## InGaZnO4 in the amorphous state, In atom (bonded to 5 O; 3.19 Å from the defect) at interstitial H (charge -1; as H on metal; nearest metals Zn at 1.7 Å, In at 1.8 Å, Ga at 2.9 Å, Zn at 3.0 Å and In at 3.2 Å)
HSE06 on r2SCAN geometries results
remark: such values missed their lab check, which had only other elements; a learned potential made the glass; usually not the lowest form at this charge; includes a lasting rearrangement of the glass
¹¹⁵In NMR quadrupolar coupling parameter C_Q: -241 MHz